Simulation summary

[r²SCAN] Ge1 N1 Ni2 Sr2 (space group #71): ρ_calc = 5.49 g/cm³, energy relative to competing phases = 2 meV/atom, cohesion energy = 4.19 eV per atom, Fermi-level density of states = 0.49 per eV per atom
[GGA-PBE] N1 O1 V2 (space group #166): max. atomic moment = 0.83 Bohr magnetons, magnetisation μ0M = 0.00 T, magnitude of the spin polarisation of the Fermi-level density of states = 0.0 %, energetic preference for ferromagnetism over the lowest-lying alternative ordering = -19 meV per magnetic atom
[HSE] Yb3Lu4O9 (space group C2/m): net magnetic moment μ = 0.00 μB/atom
[r²SCAN] Lu2H2TeSe (space group P3m1): r2SCAN full-QHA average linear CTE at 300 K = 12.7 ppm/K, degree of cancellation of the positive CTE contribution by negative thermal expansion (NTE) modes at T = 300 K, calculated with r2SCAN = 0.0 %
[r²SCAN] VPSe3 (space group Cmc21): mean atomic volume = 23.6 Å³ per atom
[r²SCAN] CsAuHg (space group P4/nmm): calculated Eg (direct) = 0.54 eV
[r2SCAN+rVV10] Br2 I3 Ta1 (space group #2): ρ_calc = 5.55 g/cm³, energy relative to competing phases = 3 meV/atom, cohesion energy = 3.34 eV per atom
[r²SCAN] Ca1 N4 Si2 Sr1 (space group #82): mean atomic volume = 12.6 Å³ per atom
[r2SCAN+rVV10] nickel manganese chloride (Ni2MnCl6) (space group #162): net magnetic moment μ = 0.00 μB/atom
[r2SCAN+rVV10] Na6 O1 Te2 (space group #225): ΔEf = -1.14 eV per atom
[r²SCAN] niobium rhenium silicide (NbReSi) (space group #189): ΔEf = -0.56 eV per atom
[HSE] sodium iridium hydride (Na3IrH4) (space group #139): calculated band gap Eg = 1.60 eV
[PBE+U] chromium vanadium chloride (CrVCl4) (space group #15): ρ_calc = 2.75 g/cm³
[r2SCAN+U] copper iron vanadium oxide (CuFeVO5) (space group #15): ρ_calc = 4.43 g/cm³, energy relative to competing phases = 29 meV/atom
[r2SCAN+U+rVV10] potassium manganese oxide (KMnO2) (space group #62): mean atomic volume = 13.2 Å³ per atom
[r2SCAN+rVV10] potassium titanium oxide (K5Ti3O8) (space group #2): calculated band gap Eg = 1.65 eV
[r²SCAN] Nb-Ni-Os compound Nb2NiOs5 (space group #38): ΔEf = -0.12 eV per atom
[GGA-PBE] Cl1 N2 Ta3 Ti1 (space group #164): ρ_calc = 10.51 g/cm³, energy relative to competing phases = 88 meV/atom, cohesion energy = 7.05 eV per atom, Fermi-level density of states = 0.34 per eV per atom
[r2SCAN+U] RbNiO2 (space group C2/m): calculated Eg (direct) = 1.05 eV
[HSE] lanthanum chromium nitride (La2CrN4) (space group #11): calculated Eg (direct) = 2.85 eV
[r2SCAN+rVV10] silver titanium bromide (Ag2TiBr6) (space group #148): net magnetic moment μ = 0.00 μB/atom
[HSE] lithium cadmium phosphide (LiCdP) (space group #62): calculated Eg (direct) = 1.49 eV [experimental value: LiCdP (half-Heusler, F-43m): band gap 1.3 eV]
[r²SCAN] cesium silver aluminum carbide (Cs2AgAlC6) (space group #38): mean atomic volume = 22.8 Å³ per atom
[r²SCAN] MoCr2Si6 (space group I4/mmm): incompressibility = 215 GPa